Computed values

PBEsol gives Pt4Al7Sn (P-43m) a shear modulus (VRH average) of 38.58 GPa, an aggregate Young's modulus Y (VRH) of 105.8 GPa, an ω$_{max}$(Γ) of the simulation cell of 316.2 cm⁻¹, an excess enthalpy over a mechanical mixture of Fm$\bar{3}$m PtSn$_2$ and Fm$\bar{3}$m PtAl$_2$ of 14.12 meV/atom, a ν$_H$ of 0.372 and a longitudinal acoustic velocity (polycrystalline average) of 4.714 km/s. SevenNet-0+D3(BJ) (machine-learned potential) gives Ag$_2$SnS$_2$Te (No. 36) a shear modulus (VRH average) of 4.27 GPa, an aggregate Young's modulus Y (VRH) of 12.45 GPa, an ω$_{max}$(Γ) of the simulation cell of 315.2 cm⁻¹, a ν$_H$ of 0.459, a longitudinal acoustic velocity (polycrystalline average) of 3.238 km/s and a v$_t$ (polycrystal) of 0.887 km/s. PET-MAD-S 1.6+D3(BJ) (machine-learned potential) predicts that Cd3Hg2Zn3S8 (P3m1) has a shear modulus (VRH average) of 18.39 GPa, an aggregate Young's modulus Y (VRH) of 50.43 GPa, a C11 of 86.31 GPa, a C12 of 52.28 GPa, a C13 of 48.09 GPa and a C33 of 120.0 GPa. SevenNet-l3i5 (machine-learned potential) gives ZrTa$_3$C$_4$ (zirconium tantalum carbide) (No. 139) a shear modulus (VRH average) of 160.4 GPa, an aggregate Young's modulus Y (VRH) of 408.1 GPa, a C11 of 603.9 GPa, a C12 of 144.5 GPa, a C13 of 139.7 GPa and a C33 of 631.1 GPa. MACE-MPA-0 (machine-learned potential) predicts that Ta$_2$V$_3$CN$_4$ (No. 156) has a shear modulus (VRH average) of 113.3 GPa, an aggregate Young's modulus Y (VRH) of 303.1 GPa, a C11 of 514.5 GPa, a C12 of 207.7 GPa, a C13 of 188.6 GPa and a C33 of 590.9 GPa. PET-OMAD-S+D3(BJ) (machine-learned potential) gives TiSn$_2$S$_3$Se$_3$ (No. 156) a shear modulus (VRH average) of 27.26 GPa, an aggregate Young's modulus Y (VRH) of 68.42 GPa, a C11 of 123.2 GPa, a C12 of 34.29 GPa, a C13 of 21.90 GPa and a C33 of 54.03 GPa. PBEsol gives Na2ZnSiS4 (I-4) a shear modulus (VRH average) of 9.22 GPa, an aggregate Young's modulus Y (VRH) of 25.50 GPa, a C11 of 77.38 GPa, a C12 of 29.02 GPa and a C13 of 33.32 GPa. PET-MAD-S 1.6 (machine-learned potential) gives Ga$_2$GeSe (No. 122) a shear modulus (VRH average) of 30.63 GPa, an aggregate Young's modulus Y (VRH) of 78.67 GPa, a C11 of 86.81 GPa, a C12 of 48.97 GPa, a C13 of 45.22 GPa and a C33 of 94.10 GPa.